HSE06 hybrid DFT predicts that Y6SiTe3S2 (space group C2/m) has a density of states within about 0.4 eV of the Fermi level of 0.319 states/eV per atom.